First-principles data

crystal, space group, system, method, remark, result
SrAg2Si2, I4/mmm, "(100) surface, 8.8 Å film", vdW-DF-C09, -, electron work function 3.58 eV
BiSbSeTe2, C2/m, "free-standing 2D crystal, layer count 1", r²SCAN+D4, -, electron affinity χ 4.35 eV
ordered Ge0.5Si0.5O2, F222, -, PBE, doubtful, harmonic mean of the directional hole effective masses 2.527 m₀
PdNi5, -, "(100) film, about 8 Å thick ({110} on the underlying cubic axes)", PBE, -, net magnetization 0.64 Bohr magnetons per atom
Hf3O8V, Cm, -, r²SCAN, -, ΔHf -3.54 eV atom⁻¹
O8Si3Zr, P2/m, -, PBE, -, ΔHf -2.60 eV atom⁻¹
NRe3, P-6m2, -, PBEsol, -, volume 12.1 Å^3/atom
titanium dioxide-II, -, "neutral missing Ti atom, 24-atom host supercell, O-rich regime", SevenNet-l3i5 (machine-learned potential), -, defect formation energy 5.58 eV
CaBaHf2O6, Amm2, -, r²SCAN, -, ΔHf -3.69 eV atom⁻¹
(11-20)-oriented ordered Si0.5Ge0.5 surface, R-3m, "hydrogen-terminated film, 7.9 Å thick", PBE, -, electron affinity χ 3.28 eV
(100)-oriented AgCoSn2 surface, Pmn21, t_film = 3.9 Å, PBE, -, electron work function 3.95 eV
AlNaSSe, R3m, -, PBE, doubtful: it includes the strain energy of another functional's geometry, ΔHf -1.05 eV atom⁻¹